DFT results

According to r²SCAN+rVV10, Cs2SrF4 (space group Pbam) has a total magnetic moment per atom of 0.00 μB per atom.

At the DFT (PBEsol) level, TlVMoO6 (space group P-1) shows a G-modulus of 21 GPa and a Young's modulus of 53 GPa.

At the HSE06 hybrid DFT level, Y3KH4F6 (space group No. 225) shows a V/N of 13.4 Å^3/atom.

According to r2SCAN meta-GGA, Hf3RbN4 (space group No. 166) has a total magnetic moment per atom of 0.00 μB per atom.